Calculated properties

Crystal	Space group	Method	Remark	ω_max(Γ) [cm^-1]
CoCuSn6	R-3	HSE06	without LO-TO splitting	252